DFT results

Formula	Space group	Case	Functional	Result
monoclinic NaLiAu2F8	C2/m, no. 12	(001) plane strained biaxially by +3.6%	vdW-DF-cx	theoretical energy band gap 2.37 eV
tetragonal CrFe4	I4/mmm, no. 139	-	PET-OMat-S (machine-learned potential)	formation enthalpy 0.04 eV per atom
HfTiPd2W2	Imm2	-	r²SCAN	DOS within ~0.2 eV of EF 0.951 states/eV per atom
SnSi3	Cmcm	-2.25% biaxial strain in the (100) plane, other dimensions held	WC	DOS within ~0.2 eV of EF 0.211 states/eV per atom